Task: estimate the PBEsol result for LaGeSi [No. 194].
Answer: bulk elastic modulus 75 GPa